rutile O2Ti (P4_2/mnm, No. 136), oxygen vacancy neighboring a magnesium-for-titanium substitution, charge +1, spin 1/2, about C1 symmetry, nucleus: O with 2 Ti at 1.99 to 2.24 Å and 1 Mg at 2.00 Å, with the most spin / hybrid DFT (HSE06) (remark: this charge is never the stable one) / ¹⁷O HFC principal value Aii (lowest in magnitude) 76.4 MHz / ¹⁷O A-tensor eigenvalue of intermediate magnitude 79.3 MHz / principal component of A(¹⁷O) with the largest absolute value -309 MHz / core-polarization contribution to the ¹⁷O isotropic hyperfine coupling constant 111 MHz
monoclinic O2Zr, yttrium-for-zirconium substitution neighboring a niobium-for-zirconium substitution, charge -1, spin 1/2, about C1 symmetry, nucleus: O with 1 Zr at 2.01 Å, 1 Nb at 2.03 Å and 1 Y at 2.29 Å, 2.03 Å from the atom with the most spin / hybrid DFT (HSE06) / ¹⁷O HFC principal value Aii (lowest in magnitude) -4.65 MHz / ¹⁷O A-tensor eigenvalue of intermediate magnitude 7.25 MHz / principal component of A(¹⁷O) with the largest absolute value 8.29 MHz / core-polarization contribution to the ¹⁷O isotropic hyperfine coupling constant 1.39 MHz
hexagonal La2O3 (P-3m1, No. 164), zirconium-for-lanthanum substitution neighboring an aluminum-for-lanthanum substitution, charge 0, spin 1/2, about Cs symmetry, nucleus: O with 1 Al at 1.84 Å, 1 Zr at 2.20 Å and 2 La at 2.49 Å, 2.2 Å from the atom with the most spin / hybrid DFT (HSE06) (remark: this charge is never the stable one) / ¹⁷O HFC principal value Aii (lowest in magnitude) -6.95 MHz / ¹⁷O A-tensor eigenvalue of intermediate magnitude -7.13 MHz / principal component of A(¹⁷O) with the largest absolute value -10.7 MHz / core-polarization contribution to the ¹⁷O isotropic hyperfine coupling constant 0.23 MHz
HfZrO4 (Pc), Au on Hf's site, polar orthorhombic phase, Hf and Zr in alternate (001) planes, charge 0, spin 1/2, about C1 symmetry, nucleus: O with 2 Zr at 2.06 to 2.13 Å and 1 Au at 2.20 Å, with the most spin / hybrid DFT (HSE06) / ¹⁷O HFC principal value Aii (lowest in magnitude) 3.75 MHz / ¹⁷O A-tensor eigenvalue of intermediate magnitude 4.73 MHz / principal component of A(¹⁷O) with the largest absolute value -217 MHz / core-polarization contribution to the ¹⁷O isotropic hyperfine coupling constant 63.6 MHz
alpha-quartz O2Si, sulfur-for-oxygen substitution neighboring a gallium-for-silicon substitution, charge +2, spin 1/2, about C1 symmetry, nucleus: O with 2 Si at 1.62 Å, 2.86 Å from the atom with the most spin / hybrid DFT (HSE06) / ¹⁷O HFC principal value Aii (lowest in magnitude) -9.57 MHz / ¹⁷O A-tensor eigenvalue of intermediate magnitude -9.66 MHz / principal component of A(¹⁷O) with the largest absolute value -22.5 MHz / core-polarization contribution to the ¹⁷O isotropic hyperfine coupling constant 3.12 MHz
tetragonal SrTiO3 (I4/mcm), Mg on Ti's site next to a vacancy of O, charge +1, spin 1/2, on the O site with 4 Sr and 2 Ti at a mean 2.49 Å, about C1 symmetry, nucleus: O with 2 Ti at 1.90 to 2.05 Å and 2 Sr at 2.62 to 2.68 Å, 2.85 Å from the atom with the most spin / hybrid DFT (HSE06) (remark: this charge is never the stable one; some of the distortion may be the host's own) / ¹⁷O HFC principal value Aii (lowest in magnitude) 0.49 MHz / ¹⁷O A-tensor eigenvalue of intermediate magnitude 0.55 MHz / principal component of A(¹⁷O) with the largest absolute value -15.4 MHz / core-polarization contribution to the ¹⁷O isotropic hyperfine coupling constant 4.58 MHz
α-Al2O3 (R-3c, No. 167), zirconium-for-aluminum substitution neighboring an yttrium-for-aluminum substitution, charge 0, spin 1/2, about C3 symmetry, nucleus: O with 3 Al at 1.81 to 1.96 Å and 1 Y at 2.08 Å, 4.07 Å from the atom with the most spin, mean of 3 alike / hybrid DFT (HSE06) / ¹⁷O HFC principal value Aii (lowest in magnitude) -0.84 MHz / ¹⁷O A-tensor eigenvalue of intermediate magnitude -0.90 MHz / principal component of A(¹⁷O) with the largest absolute value -2.83 MHz / core-polarization contribution to the ¹⁷O isotropic hyperfine coupling constant 0.28 MHz
HfO2 (Pca2_1, No. 29), lanthanum-for-hafnium substitution neighboring a carbon-for-oxygen substitution, charge 0, spin 1/2, on the O site with 4 Hf at a mean 2.18 Å, about C1 symmetry, nucleus: O with 1 C at 1.41 Å and 3 Hf at 2.27 to 2.32 Å, 1.41 Å from the atom with the most spin / hybrid DFT (HSE06) (remark: the electron may be partly the host's own) / ¹⁷O HFC principal value Aii (lowest in magnitude) 6.72 MHz / ¹⁷O A-tensor eigenvalue of intermediate magnitude 7.97 MHz / principal component of A(¹⁷O) with the largest absolute value -59.8 MHz / core-polarization contribution to the ¹⁷O isotropic hyperfine coupling constant 18.2 MHz
α-quartz GeO2, magnesium-for-germanium substitution, charge +2, spin 2, about C1 symmetry, nucleus: O with 2 Ge at 1.75 to 1.76 Å, 5.56 Å from the atom with the most spin / hybrid DFT (HSE06) (remark: a lower, rearranged state exists; the ground state is unsure) / ¹⁷O HFC principal value Aii (lowest in magnitude) -2.65 MHz / ¹⁷O A-tensor eigenvalue of intermediate magnitude -2.69 MHz / principal component of A(¹⁷O) with the largest absolute value -6.51 MHz / core-polarization contribution to the ¹⁷O isotropic hyperfine coupling constant 0.93 MHz
HfO4Si (I4_1/amd, No. 141), titanium-for-hafnium substitution, charge -2, spin 1, about Cs symmetry, nucleus: O with 1 Si at 1.60 Å, 1 Hf at 2.05 Å and 1 Ti at 2.30 Å, 2.3 Å from the atom with the most spin, mean of 2 alike / hybrid DFT (HSE06) / ¹⁷O HFC principal value Aii (lowest in magnitude) -1.04 MHz / ¹⁷O A-tensor eigenvalue of intermediate magnitude -2.22 MHz / principal component of A(¹⁷O) with the largest absolute value -3.03 MHz / core-polarization contribution to the ¹⁷O isotropic hyperfine coupling constant 0.17 MHz
beta-Ga2O3, tin-for-gallium substitution neighboring a nitrogen-for-oxygen substitution, charge +1, spin 1/2, on the Ga site with 6 O at a mean 2.00 Å and the O site with 3 Ga at a mean 1.87 Å, about Cs symmetry, nucleus: O with 3 Ga at 1.84 to 1.97 Å, 2.91 Å from the atom with the most spin / hybrid DFT (HSE06) / ¹⁷O HFC principal value Aii (lowest in magnitude) -1.22 MHz / ¹⁷O A-tensor eigenvalue of intermediate magnitude -1.25 MHz / principal component of A(¹⁷O) with the largest absolute value -17.2 MHz / core-polarization contribution to the ¹⁷O isotropic hyperfine coupling constant 4.29 MHz
bixbyite In2O3 (Ia-3, No. 206), molybdenum-for-indium substitution neighboring a gallium-for-indium substitution, charge +2, spin 1/2, on the In site with 6 O at a mean 2.19 Å and the In site with 6 O at a mean 2.19 Å, about C1 symmetry, nucleus: O with 1 Mo at 1.95 Å and 3 In at 2.29 to 2.32 Å, 1.95 Å from the atom with the most spin / hybrid DFT (HSE06) / ¹⁷O HFC principal value Aii (lowest in magnitude) 3.82 MHz / ¹⁷O A-tensor eigenvalue of intermediate magnitude 5.32 MHz / principal component of A(¹⁷O) with the largest absolute value -18.8 MHz / core-polarization contribution to the ¹⁷O isotropic hyperfine coupling constant 4.22 MHz
MgO (Fm-3m), B on Mg's site next to Ti on Mg's site, charge +2, spin 1/2, about C1 symmetry, nucleus: O with 5 Mg at 2.09 to 2.16 Å and 1 Ti at 2.10 Å, 2.1 Å from the atom with the most spin / hybrid DFT (HSE06) / ¹⁷O HFC principal value Aii (lowest in magnitude) 4.28 MHz / ¹⁷O A-tensor eigenvalue of intermediate magnitude 4.71 MHz / principal component of A(¹⁷O) with the largest absolute value -6.46 MHz / core-polarization contribution to the ¹⁷O isotropic hyperfine coupling constant 1.68 MHz
wurtzite ZnO (P63mc), Ag on Zn's site next to a vacancy of Zn, charge +1, spin 1, about C1 symmetry, nucleus: O with 3 Zn at 1.96 to 2.00 Å and 1 Ag at 2.25 Å, 6.22 Å from the atom with the most spin / hybrid DFT (HSE06) (remark: the ground state is unsure) / ¹⁷O HFC principal value Aii (lowest in magnitude) -5.76 MHz / ¹⁷O A-tensor eigenvalue of intermediate magnitude -6.10 MHz / principal component of A(¹⁷O) with the largest absolute value -45.8 MHz / core-polarization contribution to the ¹⁷O isotropic hyperfine coupling constant 11.5 MHz
cubic O3Y2 (Ia-3, No. 206), fluorine-for-oxygen substitution neighboring a fluorine-for-oxygen substitution, charge +1, spin 1/2, about C1 symmetry, nucleus: O with 4 Y at 2.19 to 2.33 Å, 2.19 Å from the atom with the most spin / hybrid DFT (HSE06) (remark: this charge is never the stable one) / ¹⁷O HFC principal value Aii (lowest in magnitude) -11.7 MHz / ¹⁷O A-tensor eigenvalue of intermediate magnitude -11.9 MHz / principal component of A(¹⁷O) with the largest absolute value -18.4 MHz / core-polarization contribution to the ¹⁷O isotropic hyperfine coupling constant 1.28 MHz